DFT results

crystal	symmetry	system	functional	remark	interatomic distance of the most elongated W-C neighbor pair at 30% strain in tension [angstrom]	interatomic distance of the most elongated W-C neighbor pair at 32.5% strain in tension [angstrom]	interatomic distance of the most elongated W-C neighbor pair at 35% strain in tension [angstrom]
WC	P-6m2	WC-type structure, under a constant hydrostatic pressure of 8 GPa, in tension along [0001], other stresses relaxed, stress and strain counted from the hydrostatic state	DFT-r2SCAN	past the first instability in r2SCAN	2.428	2.450	2.472